According to HSEsol, Ga8Al8As8P7N [P1] has an enthalpy of formation of -0.52 eV/atom.

According to r²SCAN, from the Fermi surface, Ba₂AgAl₇ [P-4m2] has a mean intraband plasma frequency of 3.50 eV.

At the DFT (r2SCAN) level, Mg₃CuZn₂Sn₃ [P3m1] shows a shear modulus μ of 40 GPa and a tensile modulus of 99 GPa.

At the DFT (r2SCAN) level, Ba₂₄NiZr₅O₃₆ [P-3] shows a volume of 18.2 Å³/atom.